First-principles data

compound & case & functional & remark & piezoelectric coupling coefficient k$_t$^2 [%] \\
\hline
Mg,O-codoped wurtzite GaN with 8.33% of the cation sites occupied by Mg and 8.33% of the anion sites by O & stress-free, one quasi-random Ga44Mg4N44O4 cell & r²SCAN & not checked against measurements & 1.9 \\
GaN (wurtzite), Y content 8.33% of cation sites & (0001) film at -1% biaxial strain, one quasi-random Ga44Y4N48 cell & LDA & not checked against measurements & 2.7 \\
wurtzite-type AlN with zinc substituted on 8.33% and hafnium on 8.33% of the cation sites & (0001) film at -2% biaxial strain, one quasi-random Al40Zn4Hf4N48 cell & r2SCAN+rVV10 & this method missed its lab check & 5.2 \\
GaN (wurtzite), Dy content 25% of cation sites & stress-free, one quasi-random Ga36Dy12N48 cell & GGA-PBEsol & not checked against measurements & 7.3 \\
wurtzite-type GaN containing Ti at 18.8% of cation sites and charge-balancing cation vacancies at 6.25% of cation sites & stress-free, one quasi-random Ga36Ti9N48 cell & r2SCAN+rVV10 & not checked against measurements & 3.4 \\
wurtzite-type Al$_{0.75}$Sc$_{0.25}$N containing Zr at 6.25% of cation sites and charge-balancing cation vacancies at 2.08% of cation sites & (0001) film at +2% biaxial strain, one quasi-random Al32Sc12Zr3N48 cell & r²SCAN & the same calculation in r2SCAN+rVV10 missed its lab check; functionals disagree widely & 27.3 \\
wurtzite-type Al$_{0.75}$Sc$_{0.25}$N with zinc substituted on 4.17% and silicon on 4.17% of the cation sites & stress-free, one quasi-random Al32Sc12Si2Zn2N48 cell & LDA & the same calculation in r2SCAN+rVV10 missed its lab check & 18.3 \\
wurtzite-type GaN with magnesium substituted on 8.33% and titanium on 8.33% of the cation sites & (0001) film at 0% biaxial strain, one quasi-random Ga40Mg4Ti4N48 cell & GGA-PBEsol & not checked against measurements & 2.5 \\
Mg,O-codoped wurtzite Al$_{0.67}$Sc$_{0.33}$N with 4.17% of the cation sites occupied by Mg and 4.17% of the anion sites by O & stress-free, one quasi-random Al30Sc16Mg2N46O2 cell & HSE06 & the same calculation in r2SCAN+rVV10 missed its lab check & 27.1 \\
ZnO (wurtzite), Mg content 16.7% of cation sites & (0001) film at -2% biaxial strain, one quasi-random Zn40Mg8O48 cell & GGA-PBEsol & not checked against measurements & 5.2 \\
wurtzite-type AlN containing Si at 6.25% of cation sites and charge-balancing cation vacancies at 2.08% of cation sites & (0001) film at -1% biaxial strain, one quasi-random Al44Si3N48 cell & LDA & the same calculation in r2SCAN+rVV10 missed its lab check & 6.2 \\
wurtzite-type GaN with zinc substituted on 8.33% and titanium on 8.33% of the cation sites & stress-free, one quasi-random Ga40Zn4Ti4N48 cell & r2SCAN+rVV10 & not checked against measurements & 2.1 \\
Al$_{0.83}$Sc$_{0.17}$N (wurtzite), La content 2.08% of cation sites & stress-free, one quasi-random Al39Sc8LaN48 cell & GGA-PBEsol & the same calculation in r2SCAN+rVV10 missed its lab check & 13.3 \\
Ca,O-codoped wurtzite AlN with 2.08% of the cation sites occupied by Ca and 2.08% of the anion sites by O & stress-free, one quasi-random Al47CaN47O cell & LDA & the same calculation in r2SCAN+rVV10 missed its lab check & 8.6 \\
wurtzite-type AlN with calcium substituted on 16.7% and titanium on 16.7% of the cation sites & (0001) film at -3% biaxial strain, one quasi-random Al32Ca8Ti8N48 cell & r²SCAN & the same calculation in r2SCAN+rVV10 missed its lab check & 2.3 \\
GaN (wurtzite), Lu content 16.7% of cation sites & stress-free, one quasi-random Ga40Lu8N48 cell & HSE06 & not checked against measurements & 4.9 \\
wurtzite Al0.75Sc0.25N with Y on 8.33% of the cation sites & (0001) film at 0% biaxial strain, one quasi-random Al32Sc12Y4N48 cell & r²SCAN & the same calculation in r2SCAN+rVV10 missed its lab check & 16.7 \\
wurtzite-type GaN with beryllium substituted on 12.5% and hafnium on 12.5% of the cation sites & stress-free, one quasi-random Ga36Be6Hf6N48 cell & HSE06 & not checked against measurements & 8.5 \\
wurtzite Al0.83Sc0.17N with In on 2.08% of the cation sites & stress-free, one quasi-random Al39Sc8InN48 cell & GGA-PBEsol & the same calculation in r2SCAN+rVV10 missed its lab check & 12.5 \\
wurtzite Al0.75Sc0.25N with Si on 6.25% of the cation sites and compensating vacancies on 2.08% of the cation sites & (0001) film at -2% biaxial strain, one quasi-random Al32Sc12Si3N48 cell & r2SCAN+rVV10 & this method missed its lab check & 8.8 \\
wurtzite-type AlN with calcium substituted on 12.5% and tin on 12.5% of the cation sites & stress-free, one quasi-random Al36Ca6Sn6N48 cell & r²SCAN & the same calculation in r2SCAN+rVV10 missed its lab check & 7.4 \\
wurtzite-type Al$_{0.67}$Sc$_{0.33}$N containing Hf at 12.5% of cation sites and charge-balancing cation vacancies at 4.17% of cation sites & stress-free, one quasi-random Al24Sc16Hf6N48 cell & GGA-PBEsol & the same calculation in r2SCAN+rVV10 missed its lab check; functionals disagree widely & 37.1 \\
AlN (wurtzite), In content 8.33% of cation sites & (0001) film at -3% biaxial strain, one quasi-random Al44In4N48 cell & r2SCAN+rVV10 & this method missed its lab check & 2.5 \\
GaN (wurtzite), Dy content 16.7% of cation sites & stress-free, one quasi-random Ga40Dy8N48 cell & HSE06 & not checked against measurements & 4.8 \\